PBEsol run on ordered SrHf0.5Zr0.5O3 (I4/m, tetragonal) finished: hole effective mass (harmonic mean over directions) = 2.279 m0
PBEsol run on HgMg5SSe5 (Cm, monoclinic) (remark: doubtful) finished: hole effective mass (harmonic mean over directions) = 0.844 m0
PBE run on Ce2SnSiO8 (I-4m2) (remark: doubtful) finished: hole effective mass (harmonic mean over directions) = 3.015 m0
r2SCAN run on Ca4PSbO (I4mm, tetragonal) finished: hole effective mass (harmonic mean over directions) = 0.370 m0